Calculations on the N_2O≡Si• dangling bond with added Cl, near the Si2N2O/Si(001) interface (a-Si2N2O side of interface 1, d = 3.5 Å) with DFT-r2SCAN (remark: one site in one model; the site was built around H, so may be tight; a lower structure may be missing; not checked against measurements) yield a passivation reaction energy (negative if exothermic) exchanging atoms with Cl2 molecules (Fermi level at mid-gap of Si) of -2.38 eV and a passivation reaction energy (negative if exothermic) from HCl, releasing 1/2 H2 (Fermi level at mid-gap of Si) of -1.41 eV. With DFT-r2SCAN, we obtain for Mg on the Ga sublattice at the As-terminated core of the Frank partial dislocation of vacancy character in cubic GaAs (gallium monoarsenide) (F-43m) (b = 1/3⟨111⟩, ξ = ⟨110⟩, SF plane (111), best core geometry from the search, supercell length 16.0 Å per defect along the line) (remark: not checked against measurements; includes the potential of a charged line, which depends on the cell) a transition level above the bulk valence band (+1/-1, at the core) of 0.42 eV. Calculations on Ca on Al's site next to Ca on Al's site in wurtzite AlN (P63mc) (charge 0, spin 1, about C1 symmetry, nucleus: Ca with 5 N at 2.16 to 2.70 Å, part of the defect, 2.27 Å from the atom with the most spin) with PBEsol on HSE06 geometries yield a quadrupole coupling eQVzz/h of ⁴³Ca of 3.41 MHz and a net spin on the atom (in its Voronoi cell) of 0.052 electrons. With ωB97X-D3(BJ), we obtain for gaseous Cu(dmae)2⁻ (singlet, rearranged, anion of: bis(2-dimethylaminoethoxo)copper) a zero-point energy of 7.808 eV.